Computed values

GGA-PBEsol gives neutral P on the S site in Al2 Cs2 P2 S1 [C2/m, No. 12] (35-atom cell, from the pure elements) a formation energy of 2.69 eV.
HSE predicts that a neutral Mg-on-Rh antisite (next to 4 In and 4 Mg) in Mg2Rh3In [Cmmm] (54-atom cell, from the pure elements) (remark: doubtful: it includes the strain energy of another functional's geometry) has a formation energy of 0.57 eV.
SCAN+rVV10 gives neutral P on the Ga site (site 3 of 4) in Ga2 N1 P1 [Cm, No. 8] (32-atom cell, from the pure elements) (remark: doubtful: it includes the strain energy of another functional's geometry) a formation energy of 1.87 eV.
r²SCAN predicts that a neutral Fe monovacancy in Cr2 Fe1 Pt9 [P4/mmm, No. 123] (48-atom cell, from the pure elements) has a formation energy of 1.70 eV.